Computed values

Formula & Case & Functional & Remark & E$_{slab}$+ads − E$_{slab}$ − E$_{ads}$,free [eV] \\
\hline
SiMeCl3 adsorbed on α-quartz SiO2(0001) with 9.7 geminal silanols per nm² & molecularly adsorbed at 0.70 per nm² & RPBE-D3//r2SCAN+rVV10 & the same calculation in r2SCAN+rVV10 missed its lab check & -0.33 \\
adsorbed SiH$_2$ on a bare α-Al$_2$O$_3$ (0001) surface & molecularly adsorbed at 0.73 per nm² & ωB97M-V//r2SCAN+rVV10 & not checked against measurements; at best metastable, as a reacted form is lower in r2SCAN+rVV10 & -2.24 \\
B2H6 adsorbed on Si(100)-(2×1), with one NH2 and one H on each dimer, and every NH2 on the same side of the row & coverage 0.85 per nm², intact & r2SCAN+rVV10 & not checked against measurements & -0.23 \\
Sn(NMe2)4 adsorbed on hydroxylated monoclinic HfO2(-111), with 2.3 terminal OH, 2.3 bridging OH and 2.3 H2O per nm² & molecularly adsorbed at 0.76 per nm² & rev-vdW-DF2//r2SCAN+rVV10 & not checked against measurements; at best metastable, as a reacted form is lower in r2SCAN+rVV10; a bond of the surface opens & -1.04 \\